First-principles data

bare m-HfO2(-111) surface, recoil ejection of Hf from the surface, kick along the outward normal to the Hf atom, which has 6 Hf-O bonds to the surface and lies 0.91 Å below the highest atom, 1.31 nm² cell at 0 K, one trajectory after a recoil of 17.38 eV, the departing fragment being the kicked atoms with any ligands that hung on them, less any that have broken away by r²SCAN molecular dynamics → maximum backward pull on the departing fragment 6.51 eV/Å, rise of the departing fragment at the greatest force 1.02 Å
initially bare Mo(110), then modified (added H: 10.7 per nm²), recoil ejection of MoH from the surface, kick along the outward normal to the group MoH as a whole with ligands that it shared with its neighbours, which has 10 Mo-Mo, 2 Mo-H and 2 H-Mo bonds to the surface and whose Mo lies 1.06 Å below the highest atom, 0.84 nm² cell at 0 K, one trajectory after a recoil of 8.915 eV, the departing fragment being the kicked atoms with any ligands that hung on them, less any that have broken away by r²SCAN molecular dynamics → maximum backward pull on the departing fragment 3.44 eV/Å, rise of the departing fragment at the greatest force 0.48 Å
Ge(100)-(2×1) with Cl-saturated dimers (1 Cl on each dimer Ge), recoil ejection of GeCl from the surface, kick 25° from the outward normal at a random open azimuth to the group GeCl as a whole, which has 3 Ge-Ge bonds to the surface and whose Ge lies 2.03 Å below the highest atom, 1.28 nm² cell at 0 K, one trajectory after a recoil of 6.356 eV, the departing fragment being the kicked atoms with any ligands that hung on them, less any that have broken away by r²SCAN molecular dynamics → maximum backward pull on the departing fragment 3.20 eV/Å, rise of the departing fragment at the greatest force 0.86 Å